Calculations on one impact of a neutral 25 eV H atom on bare Mo(110) (incident along the normal, on a line that passes 0.87 Å from Mo at the top and 0.84 Å from Mo 2.1 Å below the top, slab at 0 K, depths below the host's highest atom, negative above it) with r²SCAN molecular dynamics (remark: one trajectory, not a mean; leaves out the loss to the electrons, which may be larger) yield a lattice kinetic energy of the slab at time 5.6 fs of 0.15 eV, a lattice kinetic energy of the slab at time 6.5 fs of 0.16 eV, a lattice kinetic energy of the slab at time 17.6 fs of 0.70 eV, a lattice kinetic energy of the slab at time 30.5 fs of 1.64 eV, a lattice kinetic energy of the slab at time 43.9 fs of 1.71 eV and a lattice kinetic energy of the slab at time 56 fs of 1.22 eV.
With r²SCAN molecular dynamics, we obtain for one impact of a neutral 15 eV Ar atom on reconstructed amorphous SiO2 with F (incident along the normal, aimed at a point 0.1 Å from the highest atom, which is F, on a line that passes 0.10 Å from F 0.8 Å above the top and 1.02 Å from Si 0.4 Å below the top, slab at 0 K, depths below the host's highest atom, negative above it) (remark: the total energy wasn't well conserved; one trajectory, not a mean; a learned potential made the glass) a lattice kinetic energy of the slab at time 1.3 fs of 0.00 eV, a lattice kinetic energy of the slab at time 8.9 fs of 0.00 eV, a lattice kinetic energy of the slab at time 16.7 fs of 0.12 eV, a lattice kinetic energy of the slab at time 24 fs of 2.72 eV, a lattice kinetic energy of the slab at time 28.1 fs of 6.17 eV and a lattice kinetic energy of the slab at time 69.5 fs of 6.26 eV.
With r²SCAN molecular dynamics, we obtain for one impact of a neutral 25 eV Ar atom on fluorinated monoclinic HfO2(-111), with 18.3 F per nm², after adding 3.1 HF per nm² (normal incidence, impact parameter 1.60 Å to F (2.5 Å below the top) and 0.76 Å to another F (3.6 Å below the top), slab at 0 K, depths below the host's highest atom, negative above it) (remark: the total energy wasn't well conserved; one trajectory, not a mean) a lattice kinetic energy of the slab at time 364.4 fs of 6.24 eV and a lattice kinetic energy of the slab at time 404.9 fs of 5.95 eV.
Calculations on one impact of a neutral 25 eV He atom on bare W(100) (incident along the normal, on a line that passes 0.55 Å from W at the top and 1.49 Å from W 1.5 Å below the top, slab at 0 K, depths below the host's highest atom, negative above it) with r²SCAN molecular dynamics (remark: one trajectory, not a mean) yield a lattice kinetic energy of the slab at time 13.1 fs of 1.23 eV, a lattice kinetic energy of the slab at time 17.1 fs of 1.23 eV, a lattice kinetic energy of the slab at time 22.9 fs of 1.17 eV, a lattice kinetic energy of the slab at time 28.7 fs of 1.07 eV, a lattice kinetic energy of the slab at time 32.5 fs of 0.99 eV and a lattice kinetic energy of the slab at time 72.9 fs of 0.34 eV.
Calculations on one impact of a neutral 25 eV Ne atom on initially bare Si(100), with buckled dimers (p(2×2)), after adding 13.5 F per nm² (incident along the normal, aimed at a point 0.1 Å from the highest Si atom, on a line that passes 1.30 Å from F 0.8 Å above the top and 1.50 Å from F 0.6 Å above the top, slab at 0 K, depths below the host's highest atom, negative above it) with r²SCAN molecular dynamics (remark: one trajectory, not a mean) yield a lattice kinetic energy of the slab at time 235.8 fs of 7.47 eV.
Calculations on one impact of a neutral 35 eV Ar atom on GaN(0001) with an Cl to top-Ga ratio of 3:4 (impinging along the normal, 0.1 Å off the middle of the widest gap between top atoms, lateral distances 0.89 Å to Ga sitting 0.1 Å below the top and 0.96 Å to N sitting 0.7 Å below the top, 0 K slab, depths referenced to the host's top atom (positive below, negative above)) with r²SCAN molecular dynamics (remark: one trajectory, not a mean) yield a lattice kinetic energy of the slab at time 512.9 fs of 8.30 eV.
With r²SCAN molecular dynamics, we obtain for one impact of a neutral 25 eV Ar atom on pristine (100) facet of MgO (0° incidence (along the surface normal), flight line 1.09 Å from O and 1.11 Å from Mg in the top plane, slab temperature 0 K, depth = distance below the highest host atom, negative if above) (remark: the total energy wasn't well conserved; one trajectory, not a mean) a lattice kinetic energy of the slab at time 38.1 fs of 10.86 eV, a lattice kinetic energy of the slab at time 79 fs of 5.65 eV, a lattice kinetic energy of the slab at time 129.9 fs of 8.48 eV, a lattice kinetic energy of the slab at time 154.5 fs of 8.38 eV, a lattice kinetic energy of the slab at time 165.7 fs of 8.36 eV and a lattice kinetic energy of the slab at time 188.1 fs of 7.55 eV.
With r²SCAN molecular dynamics, we obtain for one impact of a neutral 35 eV Ar atom on bare (0001) surface of β-Si3N4 in a reconstructed form (at normal incidence, aiming point 0.1 Å from the highest-lying atom (N), impact line 0.10 Å from top N and 1.47 Å from Si 0.6 Å deeper than the top, slab temperature 0 K, depths taken below the host's highest atom, negative above it) (remark: one trajectory, not a mean) a lattice kinetic energy of the slab at time 32.8 fs of 14.36 eV, a lattice kinetic energy of the slab at time 47.2 fs of 17.90 eV, a lattice kinetic energy of the slab at time 109.6 fs of 5.97 eV, a lattice kinetic energy of the slab at time 154.6 fs of 8.49 eV, a lattice kinetic energy of the slab at time 216 fs of 5.44 eV and a lattice kinetic energy of the slab at time 254.7 fs of 4.67 eV.